Calculated properties

crystal  symmetry  theory  CBM effective mass [m_e]
orthorhombic NaIn2Cl3  No. 71  LAK  0.47